Computed values

Crystal	Space group	Theory	Result
KNa₂NbBr₈	P-1, triclinic	r2SCAN+rVV10	volume 29.9 Å³/atom
Sr₂ZnAl₂	Immm, orthorhombic	DFT (r2SCAN)	mean Bader basin volume (Sr) 22.3 Å³; mean Bader basin volume (Zn) 31.7 Å³; mean Bader basin volume (Al) 29.4 Å³
Fe₂Al	C2/m, monoclinic	DFT (r2SCAN)	nearest neighbours (Fe–Fe) 2.47 Å; nearest neighbours (Fe–Al) 2.55 Å
Sc₅CAs₂	Pbam, orthorhombic	DFT (r2SCAN)	interband ε2 (0.5 eV) 49; interband ε2 (0.75 eV) 29; interband ε2 (1 eV) 23; interband ε2 (1.25 eV) 14; interband ε2 (1.5 eV) 12; interband ε2 (2 eV) 8.2
C₄H₂N₅O₆Rb	Pc, monoclinic	r2SCAN+SOC	valence spin splitting 0.00 meV; conduction spin splitting 0.00 meV
weberite Sr₂Sb₂O₇	-	r2SCAN shifted to the HSE06 gap	onset of direct absorption at 1 per μm 3.94 eV; computed onset above band gap 0.60 eV; onset of direct absorption at 10 per μm 5.21 eV; direct absorption at 589 nm 0.00 per μm; efficiency of an ideal solar cell 0.5 μm thick by direct absorption 0.1 %
Ba₂Pd₁₇	R-3m, rhombohedral	DFT (r2SCAN)	electrons per atom (filled shells, Ba 5p) 6.0; band centre from the Fermi level (filled shells, Ba 5p) -12.61 eV; electrons per atom (filled shells, Pd 4d) 9.4; band centre from the Fermi level (filled shells, Pd 4d) -2.35 eV
LaMg₃Pd₂	C2/m, monoclinic	DFT (r2SCAN)	plasma frequency 3.80 eV; rms Fermi velocity 5.09 ×10⁵ m/s; resistivity times mean free path 18.3 ×10⁻¹⁶ Ω m²; lowest plasma frequency 3.27 eV; highest plasma frequency 4.42 eV; resistivity times mean free path along best axis 13.7 ×10⁻¹⁶ Ω m²